First-principles data

BEEF-vdW run on BaPtZn in P4/nmm, compare: structure finished: formation energy calculated with the BEEF-vdW functional = -0.679 eV/atom, BEEF-vdW ensemble standard deviation of the formation energy = 0.176 eV/atom, ensemble spread of the energy difference from the lower-energy structure in the trial report = 45 meV/atom, ensemble probability of being more stable than the lower-energy structure reported in its trial = 8 %